DFT results

DFT (r2SCAN) predicts that intermetallic ZrTiTa2Mo6 [Amm2, No. 38] has a mean distance from Zr to its 8 nearest neighbours of 2.816 Å.